First-principles data

1. MgSc2Se4 (I-42d): r2SCAN shifted to the HSE06 gap ordinary index no at 589 nm (E ⊥ c) 3.06, refractive index at 589 nm for light polarized along c 3.25
2. MoTiTe3F (#156): r2SCAN+rVV10 hole effective mass in the ab plane 0.83 m_0
3. Hf6CN5 (#12): r²SCAN ρλ figure of merit along the worst transport axis 12.6 ×10⁻¹⁶ Ω m²
4. IrPt2Ga8 intermetallic (#12): r²SCAN volume-normalised absorption cross-section of a small spherical particle in water over 400–700 nm 13 μm²/μm³, volume-normalised absorption cross-section of a small spherical particle in water over 700–1350 nm 5.1 μm²/μm³